hexagonal NbLi4S2Cl3 (P-6m2, no. 187) / HSE06+D3 / E_form: -1.86 eV/atom
LiNbO3 (P21/m) / r²SCAN+rVV10 / E_form: -2.79 eV/atom [experiment: LiNbO3 (hexagonal, R3c): formation enthalpy = -1365.2 kJ/mol, or -2.8299 eV/atom (298 K)]